First-principles data

Q: What does HSE06 (relaxed in HSE06) give for an H2O impurity (one molecule, intact or as two OH) in underdense amorphous InGaZnO₄ (5.53 g/cm³) (at a site beside a void where it rests at charge 0 as two hydroxyls, with O bonded to Zn at 1.96 Å, Zn at 2.00 Å, Zn at 2.02 Å, and O bonded to Zn at 2.00 Å, In at 2.11 Å, Fermi level at the conduction band minimum, against water vapour) (remark: a learned potential made the glass; not checked against measurements, and a related check on crystals missed; without dispersion; one site in one model; includes a lasting rearrangement of the glass)?
A: The formation energy in charge state 0 is -1.71 eV.

Q: What does rev-vdW-DF2 give for loss of SiH₃ from adsorbed Si₃H₈, giving SiH₃SiH₂* and SiH₃*, on Si-terminated Mo₃Si(110) already carrying 3.7 PF₃ per nm² (slab cell with a surface area of 1.35 nm²) (remark: this method missed its lab check on clean surfaces' barriers; the layer rearranges into a higher form than its reference, and a lower one may exist)?
A: The reaction barrier measured from the adsorbed reactant is 1.01 eV, the activation barrier for the back reaction starting from separately adsorbed products is 1.66 eV, the transition-state level on the energy profile, with the gas-phase reactant as zero is -0.40 eV and the coverage-induced shift of the transition-state energy from its clean-surface value, both relative to the gas phase is 1.30 eV.

Task: estimate the DFT (r2SCAN) result for a F interstitial next to a F interstitial in gallium nitride (GaN) (charge -1, Cs symmetry, atom: the defect's F with the longer distance to its nearest Ga, with 3 Ga and 1 N as neighbours).
Answer: Einstein frequency along the stiffest axis (all other atoms fixed) 484 cm⁻¹, Einstein-oscillator wavenumber ν̃_E for one atom vibrating along its second-stiffest axis in an otherwise rigid lattice 363 cm⁻¹ and Einstein-oscillator wavenumber ν̃_E for one atom vibrating along its axis of smallest force constant in an otherwise rigid lattice 303 cm⁻¹

Q: What does DFT (r2SCAN) give for an Al substitutional on Si next to a N substitutional on O in tetragonal hafnium silicate (HfSiO₄) [I4₁/amd, tetragonal] (charge +3, C1 symmetry, atom: the defect's N, with 1 O as neighbours)?
A: The Einstein frequency along the stiffest axis (all other atoms fixed) is 1328 cm⁻¹, the Einstein-oscillator wavenumber ν̃_E for one atom vibrating along its second-stiffest axis in an otherwise rigid lattice is 271 cm⁻¹ and the Einstein-oscillator wavenumber ν̃_E for one atom vibrating along its axis of smallest force constant in an otherwise rigid lattice is 210 cm⁻¹.

Task: estimate the r²SCAN+rVV10 on rev-vdW-DF2 geometries result for an ordered monolayer of the thiol C11H25NS (R-SH → RS* + H*, R = 11-aminoundecyl, H* on a surface anion) on bare rutile TiO2(110) (5.23 molecules per nm², 2 per cell) (remark: not checked against measurements; sensitive to the slab's thickness; not every molecule is bonded to the surface; protons moved, so the layer isn't quite the equation's product).
Answer: energy of reaction per attached molecule starting from the unfunctionalised substrate and the gas (negative if downhill) -1.68 eV

Q: What does PBEsol on r²SCAN geometries give for vacancy-mediated migration of Na in hexagonal niobium diboride (NbB₂) [P6/mmm, hexagonal] (Nb-site substitutional–vacancy pair, vacancy also on the Nb site) (remark: not checked against measurements)?
A: The vacancy–solute binding energy, positive for attraction is 0.02 eV.

Task: estimate the harmonic transition-state theory on RPBE//rev-vdW-DF2 result for the reaction Sc(acac)3* → Sc(acac)2* + acac* on Al/Sc-terminated Al3Sc(111) precovered with 6.9 H per nm² (2.03 nm² cell, acac: acetylacetonate) (remark: the search may have missed a lower arrangement of the layer; DFT didn't follow the whole path; may be too fast, as any rise to the separated fragments isn't counted).
Answer: log10 of the reactive uptake coefficient at 300 °C, excluding site blocking by the layer -28.2

Q: What does hybrid DFT (HSE06) give for Ca on Ga's site next to N on O's site in β-Ga2O3 [C2/m] (charge +3, spin 1/2, on the O site with 3 Ga at a mean 1.91 Å and the Ga site with 6 O at a mean 2.00 Å, about C1 symmetry, nucleus: O with 1 N at 1.36 Å and 2 Ga at 2.02 to 2.15 Å, 1.36 Å from the atom with the most spin)?
A: The isotropic hyperfine interaction with the oxygen-17 nucleus is -16.8 MHz, the A_dip(¹⁷O) (A∥ = A_iso + 2A_dip) is -23.1 MHz, the atomic spin population (Voronoi partitioning) is 0.121 electrons, the s-orbital spin population in the atom's PAW sphere is 0.002 electrons and the atomic p spin population ρp (PAW sphere) is 0.089 electrons.

Q: What does DFT (r2SCAN) give for F interstitial in a TiN(001)/amorphous Ta₂O₅/TiN(001) stack containing 5.2 additional O per nm² (2.0 Å from the terminating plane of the electrode at interface 1, density per area 8.6×10¹³ cm⁻²) (remark: one site in one model)?
A: The defect-to-electrode electron transfer (Bader charge analysis) is -0.46, the shortest bond length of the F atom, to Ti is 1.820 angstrom and the qB(F), the net Bader charge is -0.67 e.

Task: estimate the DFT (r2SCAN) result for cubic cadmium telluride (CdTe) [F4̄3m, cubic] (strained along the (100) plane normal, no lateral cell relaxation) (remark: past the first instability in r2SCAN).
Answer: d(Cd–Te) of the most stretched bond at tensile strain ε = 45% 3.319 angstrom, d(Cd–Te) of the most stretched bond at tensile strain ε = 48% 3.354 angstrom, d(Cd–Te) of the most stretched bond at tensile strain ε = 51% 3.390 angstrom, d(Cd–Te) of the most stretched bond at tensile strain ε = 54% 3.426 angstrom and d(Cd–Te) of the most stretched bond at tensile strain ε = 57% 3.462 angstrom

Q: What does r²SCAN with semicore states give for an O atom (bonded to 1 In, 1 Ga and 2 Zn at 1.85 to 2.41 Å) in amorphous 1:3:2 indium-gallium-zinc oxide (sample 8, generated by quenching, no defect introduced) (remark: such values missed their lab check; a learned potential made the glass)?
A: The ¹⁷O quadrupole coupling C_Q (eQV_zz/h) is -2.17 MHz.

Task: estimate the rev-vdW-DF2 result for a bilayer of WSSe (Se-W-S from the bottom) on WSSe (S-W-Se from the bottom) in AbA BcB stacking (at +2% biaxial strain, sites lettered from the bottom, anions in capitals) (remark: not checked against measurements).
Answer: absolute VBM position (referenced to the vacuum above) -5.772 eV and E_CBM w.r.t. the vacuum above the top surface -4.613 eV

Task: estimate the DFT (r2SCAN) result for an O interstitial next to an Al vacancy in trigonal intermetallic Ni₂Al₃ [P3̄m1, trigonal] (Al vacancy on the 2d site) (remark: not checked against measurements; a lower pair with a displaced host atom isn't counted; only metastable, as the same atoms are lower as a pair).
Answer: formation energy relative to the most stable O site in the extreme Ni-rich limit, where a native defect has zero formation energy 2.31 eV, formation energy relative to the most stable O site in the extreme Al-rich limit, where a native defect has zero formation energy 3.70 eV and ΔEf relative to the most stable O site (midpoint chemical potentials) 2.88 eV

Task: estimate the optB88-vdW//rev-vdW-DF2 result for cyclo[CH₂CH₂CH₂CH₂CH₂CH₂]* → cyclo[CH₂CH₂CH₂CH₂CH₂CH]* + H* on the Si/Ti-terminated C54-TiSi₂(131) surface (axes a < b < c) (remark: not checked against measurements).
Answer: ΔEr (each adsorbed species calculated separately) 0.29 eV

Q: What does r²SCAN with half a core hole give for an O atom (neighbours Zn at 2.05 Å (which has 4 O), In at 2.15 Å (5 O), In at 2.16 Å (6 O), In at 2.41 Å (6 O); 2.56 Å from the defect) at an O vacancy (charge +2; the missing O was bonded to 3 In and 2 Zn; nearest metals In at 2.3 Å, Zn at 2.5 Å, In at 2.5 Å, Zn at 2.5 Å and In at 2.6 Å) in amorphous 4:1:1 indium-gallium-zinc oxide (remark: such values missed their lab check; a learned potential made the glass; includes a lasting rearrangement of the glass)?
A: The chemical shift of the O K absorption edge onset vs. the same atom with the defect absent is -0.75 eV and the centre-of-gravity shift of the O K-edge absorption spectrum with respect to the same atom in the defect-free cell is -0.08 eV.

Task: estimate the DFT (PBEsol) result for Al diffusion along the coincidence interface of Cu(111) with Si-terminated 3C-SiC(111) (13:9 supercell match, relative rotation 13.9°, with the strain (-1.4% and -1.4%) applied to SiC) (remark: the same calculation in r2SCAN missed its lab check; an idealized interface).
Answer: relative energy of substitutional Al, referenced to the most stable Al state there 0.00 eV and ΔE(Al_Cu–V_Cu) vs. the lowest-energy Al configuration there 1.00 eV